Task: estimate the DD-PBE0 on HSE06 geometries result for the complex formed by a magnesium atom occupying a boron lattice site and a magnesium atom occupying a boron lattice site in cubic boron nitride (charge 0, spin 1, about C2v symmetry, nucleus: B with 4 N at 1.47 to 1.59 Å, 1.47 Å from the atom with the most spin, mean of 2 alike) (remark: probably depends on the cell's size; the sign means little, as η is near 1).
Answer: ¹¹B quadrupolar coupling constant CQ 0.46 MHz